Calculated properties

Cd<sub>2</sub>SSe in P3m1, trigonal, Ag substituting for Cd (Ag<sub>Cd</sub>) (site 2 of 6), doped with 5.56% silver by r2SCAN (remark: doubtful: the moment doesn't fit the electron count, so bands are partly filled on this k-mesh) → net spin moment of the cell 0.555 μB, largest spin moment on one atom 0.090 μB
ZrN, slab model of the (10-10) surface, about 8 Å thick, with vanadium in place of the outermost zirconium by PBEsol → net moment 0.16 μB/atom
NaScHgCd (1 1 0) surface in P4mm, tetragonal, 9.8 Å slab by revPBE (remark: doubtful: it includes the strain energy of another functional's geometry) → surface energy 0.80 J/m2
rock-salt MnO in Fm-3m, (001) surface, 6.5 Å film by PBEsol (remark: not the ground state) → surface energy 0.62 J/m2
CuAu-type InGaAs<sub>2</sub>, neutral In-on-Ga antisite defect (In<sub>Ga</sub>), 32-atom simulation cell, with respect to the elemental phases by PBEsol (remark: doubtful: it includes the strain energy of another functional's geometry) → defect formation energy 0.08 eV
rutile VO<sub>2</sub> (1 0 0) surface in P4<sub>2</sub>/mnm, tetragonal, 13.7 Å slab by vdW-DF-cx → work function 5.78 eV; vs measured: VO2 (P21/c): work function 4.81 eV
Cd<sub>3</sub>S<sub>2</sub>Se (11-20) surface in P3m1, trigonal, 6.4 Å slab by PBE → electron affinity 4.17 eV
ZrTiO<sub>4</sub> (1 0 0) surface in I-4m2, tetragonal, 7.8 Å slab by PBEsol → surface energy 0.70 J/m2
ThCr2Si2-type KNi2Se2 in I4/mmm, neutral Ni vacancy, 25-atom cell by PBE → density of states within about 0.4 eV of the Fermi level 1.093 states/eV per atom
TiNbRu<sub>2</sub> (1 1 0) surface in P4/mmm, tetragonal, 4.3 Å slab by PBEsol → surface energy 2.41 J/m2
Ga3AsSb2 in Pm, Sn substituting for Ga (site 3 of 6), 1 in 12 by PBE (remark: doubtful: it includes the strain energy of another functional's geometry) → substitution energy 0.68 eV
HfTiSi<sub>2</sub> (1 0 0) surface in Pmn2<sub>1</sub>, orthorhombic, 3.7 Å slab by PBEsol → density of states within about 0.2 eV of the Fermi level 0.727 states/eV per atom
ScSiGeNbO<sub>8</sub> in I-4m2, tetragonal by mBJ (remark: doubtful) → mean electron mass 3.97 m_e
SnSiGe<sub>2</sub> in P3m1, trigonal, neutral Ge monovacancy (V<sub>Ge</sub>) (site 2 of 4), 32-atom simulation cell, with respect to the elemental phases by rev-vdW-DF2 (remark: doubtful: it includes the strain energy of another functional's geometry) → defect formation energy 1.95 eV
Cu<sub>3</sub>Al<sub>2</sub> (0 0 1) surface in C2/m, monoclinic, 12.7 Å slab by MACE-MPA-0 (machine-learned potential) → surface energy 1.40 J/m2
HfPtSi (1 1 0) surface in Pnma, orthorhombic, 8.3 Å slab by r2SCAN (remark: doubtful: it includes the strain energy of another functional's geometry) → surface energy 2.29 J/m2